Computed values

PBEsol (partly with r²SCAN force constants) + T-matrix and Boltzmann transport run on wurtzite GaN (P63mc), Mo on Ga's site, charge +3, no free-carrier scattering, 1e20 defects/cm³, averaged over directions (remark: the same calculation in r2SCAN missed its lab check on dopants that give free carriers; from a small supercell, whose images affect the defect strongly) finished: lattice thermal conductivity κL at room temperature in the mass-only approximation for defect scattering = 190 W/m·K
optB88-vdW//r²SCAN+rVV10 run on amorphous SiO2 with 4.1 OH per 100 Å² of surface, reaction [C2H2N3]* + Ru(tmm)(CO)3 → [C2H2N3]Ru(tmm)(CO)2* + CO (Ru(tmm)(CO)3 = tricarbonyl(trimethylenemethane)ruthenium) at a full inhibitor layer of 1,2,4-triazole (bound by triazole + OH* → C2H2N3* + H2O; 3.4 per nm²), 1.45 nm² cell (remark: not checked against measurements; one patch of a glass that a learned potential made; the slab has a lower form) finished: energy change of reaction from isolated reactants to adsorbed products = 0.19 eV, energy of the separated products relative to the separated reactants = 0.41 eV
r2SCAN meta-GGA run on boron arsenide (F-43m), in shear on (111) along [11-2], other stresses relaxed finished: τ_true(γ = 42%) = 21.1 GPa, τ_true(γ = 45.5%) = 21.0 GPa, τ_true(γ = 49%) = 21.1 GPa
HSE06 on r²SCAN geometries run on In-Ga-Zn oxide (amorphous, 4:1:1 metal atomic ratio), In atom (neighbours O at 2.06, 2.11, 2.16, 2.16 and 2.32 Å; nearest metal In at 3.08 Å; 2.2 Å from the defect) at an O vacancy (charge +1; the missing O was bonded to 3 In and 1 Zn; nearest metals In at 2.2 Å, In at 2.3 Å, Zn at 2.6 Å, In at 2.6 Å and Ga at 3.3 Å) (remark: a learned potential made the glass; it may ionize in a larger cell; this form is never the stable one in HSE06) finished: site-projected s spin magnetisation (PAW sphere) = 0.028 electrons, p-projected spin density integrated over the atomic PAW sphere = 0.019 electrons, d-projected spin population within the atomic PAW sphere = 0.006 electrons
r²SCAN+rVV10 run on wurtzite AlN doped with O (6.25% of anion sites), charge-compensated by cation vacancies (2.08% of cation sites), stress-free, Al47N45O3 cell finished: effective coordination number around Al = 4.0, average bond length lav of Al = 1.882 Å, effective coordination number around N = 4.0, average bond length lav of N = 1.886 Å, effective coordination number around O = 3.0, average bond length lav of O = 1.818 Å
PBEsol ΔSCF on HSE06 geometries run on SiO2 on Si(001) (model 3), O atom (bonded to 2 Si at 1.60 to 1.64 Å with an angle of 149°; 3.0 Å from the defect's centre; 4.2 Å into the amorphous SiO2 from the interface) at interstitial H (charge -1; 4.5 Å into the amorphous SiO2 from the interface) in a stack (remark: atoms' shifts narrowly missed their lab check; one small model of the interface) finished: ΔEB(O 1s) referenced to the average line position inside the a-SiO2 layer without the defect = -1.07 eV, O 1s binding energy shift due to initial-state effects, relative to the line averaged over the interior of the amorphous SiO2 before the defect is introduced = -0.86 eV, final-state contribution to the O 1s core-level shift relative to the mean line inside defect-free amorphous SiO2 = -0.21 eV
HSE06 on r²SCAN geometries run on In-Ga-Zn oxide (amorphous, 2:3:1 metal atomic ratio), O atom (bonded to 2 Ga and 1 Zn; 3.33 Å from the defect) at an O vacancy (charge +2; the missing O was bonded to 1 In and 2 Ga; nearest metals Ga at 2.2 Å, In at 2.3 Å, Ga at 2.4 Å, Ga at 3.4 Å and Zn at 3.5 Å) (remark: such values missed their lab check; a learned potential made the glass) finished: electric quadrupole coupling constant C_Q of the O-17 nucleus = 5.77 MHz
RPBE//rev-vdW-DF2 run on the reaction CH3CH(CH3)NCHCHNC(CH2)CH3* → CH3CH(CH3)NCHCHN* + CH3CCH2* on Ni/Si-terminated NiSi(111) (remark: not checked against measurements) finished: ΔE_rxn (species adsorbed separately) = -0.45 eV